First-principles data

Task: estimate the DFT (r2SCAN) result for the Oᵢ–Hᵢ complex in α-aluminum(III) oxide (No. 167) (charge +1, atom: Al with 6 O at 1.76 to 2.29 Å, 2.1 Å from the defect).
Answer: ground-state Bader charge of Al 2.50 e and Al Bader charge variation ΔQ with respect to the perfect lattice -0.01 e